Computed values

r2SCAN+rVV10 with HSE06 band edges run on α-molybdenum trioxide, point defect Se_O, 4c Wyckoff site, 1-fold coordinated by molybdenum at 1.67 Å on average, optimal growth conditions for incorporation, selenium and oxygen chemical potentials of 0 and -1.59 eV relative to the pure elements (remark: an unsure finite-size correction; a lower state may be missing; not checked against measurements) finished: defect formation energy ΔHD,q (q = +6, EF = EV) = -8.11 eV